Au4Cu (space group I4/mmm), neutral Au vacancy defect (Vac_{Au}) (next to 8 Au and 4 Cu), supercell of 25 atoms
functional: vdW-DF3-opt1
electronic DOS in a window of about ±0.4 eV centered on the Fermi energy: 0.278 states/eV per atom